Calculated properties

HSE06 on r2SCAN+rVV10 geometries run on tantalum-doped 2H-MoSe2 (P63/mmc) at a doping concentration of 2.0×10²¹ cm⁻³ (12.5% of Mo sites), periodically doped bulk layered solid, neutral dopants, cell held at the pristine r2SCAN+rVV10 size and shape, no spin-orbit interaction (remark: not checked against measurements; unreliable, as the coarse k-mesh may polarize the carriers falsely) finished: minority-minus-majority spin splitting of the valence band maximum (VBM) = 0.148 eV, E_c(minority spin) − E_c(majority spin) = 0.022 eV